DFT results

At the DFT (r2SCAN) level, AlHgNO (space group Pmma) shows a mean atomic volume of 15.9 A^3/atom.

At the r2SCAN+SOC level, CsHI2 (space group I4/mcm) (uniaxial strain ε = -0.5% along [100]) shows a mean atomic volume of 42.9 A^3/atom.